| formula | symmetry | theory | result |
|---|---|---|---|
| Bi2CaO4 | Cm | r2SCAN shifted to the HSE06 gap | zero-frequency electronic refractive index 2.28; high-frequency dielectric constant 5.20; refractive index at 589 nm 2.41; birefringence in the long-wavelength limit 0.053; birefringence Δn at 589 nm 0.076; V-number 12 |
| LaScZn2In2 | P3m1 | r²SCAN | ε″ (interband, 3 eV) 14; ε″ (interband, 5 eV) 11 |
| ErPtZn | Pnma | r²SCAN | elastic tensor component C44 60.6 GPa; elastic tensor component C55 29.4 GPa; elastic tensor component C66 41.6 GPa |
| Mn2Co2RhPtAl2 | P-4m2 | r²SCAN | average volume per atom 12.9 Å³/atom |
| C6H2O2N2Cl2 | P-1 | r2SCAN+rVV10 shifted to the HSE06 gap | RI at 589 nm (vibration direction 32° from a) 1.52; RI at 589 nm (51° from the c axis) 2.12; RI at 589 nm (39° from the c axis) 2.77 |
| Zn4Rh2Ni | I4/mmm | r²SCAN | spectral width of the hyperbolic regime 0.00 eV; average interband ε₂ between 800 and 2500 nm 32 |
| Ra2YbPuO6 | Fm-3m | r2SCAN+U | per-atom electron population of the occupied Yb(5d) states 1.4; centroid of the occupied Yb 5d PDOS (E_VBM = 0) -3.07 eV; per-atom electron population of the occupied Yb(4f) states 13; centroid of the occupied Yb 4f PDOS (E_VBM = 0) -1.40 eV; per-atom electron population of the occupied Pu(6d) states 1.7; centroid of the occupied Pu 6d PDOS (E_VBM = 0) -3.30 eV |
| SrSF | Cmce | r²SCAN | mean Bader charge on strontium atoms 1.64 e; mean Bader charge on sulfur atoms -0.77 e; mean Bader charge on fluorine atoms -0.87 e |
| Ac2YRb3Te6 | C2/m | r2SCAN+rVV10 | Y-site Vzz 0.063 ×10²¹ V/m²; asymmetry parameter of the electric field gradient at Y 0.19; Ac-site Vzz 6.01 ×10²¹ V/m²; asymmetry parameter of the electric field gradient at Ac 0.03 |
| Ba4Ga3Si20 | Pm-3n | r²SCAN | shear modulus μ 56.0 GPa; tensile modulus 136 GPa; Poisson's ratio σ 0.22; ρ 3.87 g/cm^3; hydrostatic bulk modulus 79.8 GPa; A^U 0.06 |
| Al2TaZr | Pnma | r²SCAN | avg. Bader vol. (Zr) 16.0 Å3; avg. Bader vol. (Ta) 21.4 Å3; avg. Bader vol. (Al) 17.9 Å3 |
| BaRu4B4 | P42/n | r²SCAN | bulk modulus K 209 GPa |